Simulation summary

bare copper(111), reaction Ru(dmbd)(CO)3 → Ru(dmbd)(CO)2* + CO* (Ru(dmbd)(CO)3 = tricarbonyl(2,3-dimethylbutadiene)ruthenium) at a full inhibitor layer of butylphosphonic acid (bound by BuPO3H2 → PC4H10O3* + ½ H2; 5.4 per nm²), less one molecule per cell,, 1.48 nm² surface unit cell, gas-phase pressure of 10 Pa; transition-state theory on rev-vdW-DF2//r2SCAN+rVV10 (remark: not checked against measurements; a higher saddle may lie on the way; from a constrained structure, not a true saddle; the inhibitors move aside, over an unknown barrier; the product can fall back, so it assumes a further step that takes 1 s; the reference layer relaxed to a lower form; the top may be a constrained point on the way into the layer; with estimated vibrations); log10 of the net rate per site in s⁻¹, ignoring competing reactions (150 °C) -37.5; log10 of the net rate per site in s⁻¹, ignoring competing reactions (250 °C) -33.5; log10 of the net rate per site in s⁻¹, ignoring competing reactions (350 °C) -30.8
bare Ru(0001), reaction [C4H7O]* + Ru(PhEt)(Et-chd) → [C4H7O]Ru(PhEt)* + Et-chd (Ru(PhEt)(Et-chd) = (1-ethyl-1,4-cyclohexadiene)(ethylbenzene)ruthenium) at a full inhibitor layer of butanal (bound by butanal → C4H7O* + ½ H2; 3.8 per nm²), 1.57 nm² cell, gas at 10 Pa; transition-state theory on optB88-vdW//r2SCAN+rVV10 (remark: not checked against measurements; from a constrained structure, not a true saddle; with estimated vibrations); log10 of the net rate per site in s⁻¹, ignoring competing reactions (150 °C) -13.8; log10 of the net rate per site in s⁻¹, ignoring competing reactions (250 °C) -11.2; log10 of the net rate per site in s⁻¹, ignoring competing reactions (350 °C) -9.4
bare W(110), reaction [S]* + Ru(tmm)(CO)3 → [S]Ru(tmm)(CO)2* + CO (Ru(tmm)(CO)3 = tricarbonyl(trimethylenemethane)ruthenium) at a full inhibitor layer of butanethiol (bound by BuSH → C4H9* + S* + ½ H2; 2.7 per nm²), 1.48 nm² cell, gas at 10 Pa; transition-state theory on optB88-vdW//r2SCAN+rVV10 (remark: not checked against measurements; from a constrained structure, not a true saddle; with estimated vibrations); log10 of the net rate per site in s⁻¹, ignoring competing reactions (150 °C) -6.1; log10 of the net rate per site in s⁻¹, ignoring competing reactions (250 °C) -5.4; log10 of the net rate per site in s⁻¹, ignoring competing reactions (350 °C) -4.9
a-SiO2 with an OH site density of 4.1 sites/nm², reaction O-H* + Hf(OtBu)4 → O-Hf(OtBu)3* + tBuOH (Hf(OtBu)4 = tetrakis(tert-butoxo)hafnium) at a full inhibitor layer of bis(dimethylamino)dimethylsilane (bound by SiMe2(NMe2)2 + H* → SiC4H12N* + C2H7N; 2.1 per nm²), less one molecule per cell,, 1.45 nm² surface unit cell, gas-phase pressure of 10 Pa; transition-state theory on optB88-vdW//r2SCAN+rVV10 (remark: not checked against measurements; crowded by its periodic images; one patch of a glass that a learned potential made; the reference layer relaxed to a lower form; the slab has a lower form; with estimated vibrations); log10 of the net rate per site in s⁻¹, ignoring competing reactions (150 °C) 4.0; log10 of the net rate per site in s⁻¹, ignoring competing reactions (250 °C) 3.2; log10 of the net rate per site in s⁻¹, ignoring competing reactions (350 °C) 1.9
amorphous Ta2O5 with 4.7 OH per nm², reaction Ru(acac)3 → Ru(acac)2* + acac* (Ru(acac)3 = tris(acetylacetonato)ruthenium), 1.27 nm² cell, gas at 10 Pa; transition-state theory on rev-vdW-DF2//r2SCAN+rVV10 (remark: this method missed its lab check on sticking probabilities; a lower path may exist; crowded by its periodic images; one patch of a glass that a learned potential made; other bonds change too; the product can fall back, so it assumes a further step that takes 1 s; the saddle may be that of another motion; the slab has a lower form; with estimated vibrations); log10 of the net rate per site in s⁻¹, ignoring competing reactions (150 °C) -22.1; log10 of the net rate per site in s⁻¹, ignoring competing reactions (250 °C) -20.2; log10 of the net rate per site in s⁻¹, ignoring competing reactions (350 °C) -19.7; log10 of the net rate per site in s⁻¹, ignoring competing reactions (450 °C) -19.4
a-HfO2 with an OH site density of 6.7 sites/nm², reaction O-[C3H9Si]* + HfCpCl3 → O-Hf(C5H5)Cl2* + [C3H9Si]Cl (HfCpCl3 = trichloro(cyclopentadienyl)hafnium) at a full inhibitor layer of (dimethylamino)trimethylsilane (bound by SiMe3(NMe2) + H* → SiC3H9* + C2H7N; 2.5 per nm²), less one molecule per cell,, 1.19 nm² surface unit cell, gas-phase pressure of 10 Pa; transition-state theory on HSE06-D3(BJ)//r2SCAN+rVV10 (remark: not checked against measurements; one patch of a glass that a learned potential made; with estimated vibrations); log10 of the net rate per site in s⁻¹, ignoring competing reactions (150 °C) -15.4; log10 of the net rate per site in s⁻¹, ignoring competing reactions (250 °C) -11.0; log10 of the net rate per site in s⁻¹, ignoring competing reactions (350 °C) -9.7
a-Al2O3 with an OH site density of 7.2 sites/nm², reaction O-H* + MoCl5 → O-MoCl4* + HCl at a full inhibitor layer of benzenethiol (bound by PhSH + OH* → C6H5S* + H2O; 2.7 per nm²), less one molecule per cell,, 1.11 nm² surface unit cell, gas-phase pressure of 10 Pa; transition-state theory on optB88-vdW//r2SCAN+rVV10 (remark: not checked against measurements; one patch of a glass that a learned potential made; the slab has a lower form; with estimated vibrations); log10 of the net rate per site in s⁻¹, ignoring competing reactions (250 °C) -1.0; log10 of the net rate per site in s⁻¹, ignoring competing reactions (400 °C) -0.2; log10 of the net rate per site in s⁻¹, ignoring competing reactions (550 °C) -0.6
amorphous Si3N4 with 4.3 NH2 and 4.3 NH per nm², reaction N-H* + Hf(NMe2)4 → N-Hf(NMe2)3* + HNMe2 (Hf(NMe2)4 = tetrakis(dimethylamido)hafnium) at a full inhibitor layer of acetic acid (bound by AcOH + NH2* → C2H3O2* + NH3; 4.3 per nm²), 1.16 nm² cell, gas at 10 Pa; transition-state theory on rev-vdW-DF2//r2SCAN+rVV10 (remark: not checked against measurements; its edge-sharing tetrahedra may be unusually reactive; one patch of a glass that a learned potential made; the slab has a lower form; with estimated vibrations); log10 of the net rate per site in s⁻¹, ignoring competing reactions (150 °C) -16.4; log10 of the net rate per site in s⁻¹, ignoring competing reactions (250 °C) -14.4; log10 of the net rate per site in s⁻¹, ignoring competing reactions (350 °C) -13.1
amorphous InGaZnO4 with 6.9 OH per nm², reaction O-H* + Ru(tmm)(CO)3 → O-Ru(CO)3(tmm·H)* (Ru(tmm)(CO)3 = tricarbonyl(trimethylenemethane)ruthenium) at a full inhibitor layer of butanethiol (bound by BuSH + OH* → C4H9S* + H2O; 5.2 per nm²), less one molecule per cell,, 1.16 nm² cell, gas at 10 Pa; transition-state theory on r2SCAN+rVV10 (remark: not checked against measurements; a higher saddle may lie on the way; from a constrained structure, not a true saddle; one patch of a glass that a learned potential made; the product can fall back, so it assumes a further step that takes 1 s; the slab has a lower form; with estimated vibrations); log10 of the net rate per site in s⁻¹, ignoring competing reactions (150 °C) -37.7; log10 of the net rate per site in s⁻¹, ignoring competing reactions (250 °C) -33.1; log10 of the net rate per site in s⁻¹, ignoring competing reactions (350 °C) -30.0
bare molybdenum(110), reaction [C4H9O3P]H* + MoCl5 → [C4H9O3P]MoCl4* + HCl at a full inhibitor layer of butylphosphonic acid (bound by BuPO3H2 → PC4H10O3* + ½ H2; 5.9 per nm²), less one molecule per cell,, 1.54 nm² surface unit cell, gas-phase pressure of 10 Pa; transition-state theory on optB88-vdW//r2SCAN+rVV10 (remark: not checked against measurements; each molecule is taken to wait as the bound ion; from a constrained structure, not a true saddle; the adsorbed precursor is ionized, so this holds only at about one per cell; the reference layer relaxed to a lower form; with estimated vibrations); log10 of the net rate per site in s⁻¹, ignoring competing reactions (250 °C) -14.8; log10 of the net rate per site in s⁻¹, ignoring competing reactions (400 °C) -8.9; log10 of the net rate per site in s⁻¹, ignoring competing reactions (550 °C) -5.8
bare TiN(100), reaction MoCp2H2 → MoH2(C5H5)* + C5H5* (MoCp2H2 = bis(cyclopentadienyl)dihydridomolybdenum) at a full inhibitor layer of bis(dimethylamino)dimethylsilane (bound by SiMe2(NMe2)2 → SiC4H12N* + C2H6N*; 1.1 per nm²), 1.78 nm² cell, gas at 10 Pa; transition-state theory on r2SCAN+rVV10 (remark: not checked against measurements; its electronic state is in doubt; with estimated vibrations); log10 of the net rate per site in s⁻¹, ignoring competing reactions (150 °C) -17.1; log10 of the net rate per site in s⁻¹, ignoring competing reactions (250 °C) -14.0; log10 of the net rate per site in s⁻¹, ignoring competing reactions (350 °C) -11.9
AlN(0001), with NH2 on three in four of the top Al atoms and NH3 on the rest, reaction BuPO3H2 → PC4H10O3* + H* (BuPO3H2 = butylphosphonic acid), 1.00 nm² cell, gas at 10 Pa; transition-state theory on optB88-vdW//r2SCAN+rVV10 (remark: r2SCAN+rVV10 missed its lab check on sticking probabilities; no saddle was found; the polar slab has an unscreened field; the product can fall back, so it assumes a further step that takes 1 s); log10 of the net rate per site in s⁻¹, ignoring competing reactions (150 °C) 2.6; log10 of the net rate per site in s⁻¹, ignoring competing reactions (250 °C) -0.9; log10 of the net rate per site in s⁻¹, ignoring competing reactions (350 °C) -3.3; log10 of the net rate per site in s⁻¹, ignoring competing reactions (450 °C) -5.0
H-passivated Si(100)-2×1 with each dimer atom bonded to one H, reaction Si-H* + HfCp(OMe)3 → Si-OMe* + HfH(C5H5)(OMe)2 (HfCp(OMe)3 = (cyclopentadienyl)trimethoxohafnium), 1.18 nm² surface unit cell, gas-phase pressure of 10 Pa; transition-state theory on rev-vdW-DF2//r2SCAN+rVV10 (remark: this method missed its lab check on sticking probabilities; the saddle covers only part of the step); log10 of the net rate per site in s⁻¹, ignoring competing reactions (150 °C) -6.7; log10 of the net rate per site in s⁻¹, ignoring competing reactions (250 °C) -6.2; log10 of the net rate per site in s⁻¹, ignoring competing reactions (350 °C) -5.8; log10 of the net rate per site in s⁻¹, ignoring competing reactions (450 °C) -5.6
clean C54-TiSi2(001), reaction [C6H6N]* + MoCl5 → Cl* + [C6H6N]MoCl4 at a full inhibitor layer of aniline (bound by aniline → C6H6N* + H*; 4.5 per nm²), 1.57 nm² surface unit cell, gas-phase pressure of 10 Pa; transition-state theory on rev-vdW-DF2//r2SCAN+rVV10 (remark: not checked against measurements; from a constrained structure, not a true saddle; the adsorbed precursor is ionized, so this holds only at about one per cell; the slab has a lower form; with estimated vibrations); log10 of the net rate per site in s⁻¹, ignoring competing reactions (250 °C) -13.9; log10 of the net rate per site in s⁻¹, ignoring competing reactions (400 °C) -10.9; log10 of the net rate per site in s⁻¹, ignoring competing reactions (550 °C) -9.0
bare cobalt(0001), reaction Ru(C6H6)(chd) → C12H13Ru* + H* (by C-H scission; Ru(C6H6)(chd) = (benzene)(1,3-cyclohexadiene)ruthenium), 0.84 nm² surface unit cell, gas-phase pressure of 10 Pa; transition-state theory on r2SCAN+rVV10 (remark: this method missed its lab check on sticking probabilities; a higher saddle may lie on the way; assumes that the H is carried off; crowded by its periodic images; the adsorbed molecule has a nearly broken bond); log10 of the net rate per site in s⁻¹, ignoring competing reactions (150 °C) -0.8; log10 of the net rate per site in s⁻¹, ignoring competing reactions (250 °C) 1.8; log10 of the net rate per site in s⁻¹, ignoring competing reactions (350 °C) 3.5; log10 of the net rate per site in s⁻¹, ignoring competing reactions (450 °C) 4.0
hydroxylated monoclinic ZrO2(-111), with 4.5 bridging OH per nm², reaction [C5H7O2]* + Ru(tmm)(CO)3 → [C5H7O2]Ru(tmm)(CO)2* + CO (Ru(tmm)(CO)3 = tricarbonyl(trimethylenemethane)ruthenium) at a full inhibitor layer of acetylacetone (enol) (bound by Hacac + OH* → C5H7O2* + H2O; 3.0 per nm²), less one molecule per cell,, 1.33 nm² cell, gas at 10 Pa; transition-state theory on HSE06-D3(BJ)//r2SCAN+rVV10 (remark: not checked against measurements; from a constrained structure, not a true saddle; the reference layer relaxed to a lower form; with estimated vibrations); log10 of the net rate per site in s⁻¹, ignoring competing reactions (150 °C) -20.8; log10 of the net rate per site in s⁻¹, ignoring competing reactions (250 °C) -16.9; log10 of the net rate per site in s⁻¹, ignoring competing reactions (350 °C) -14.3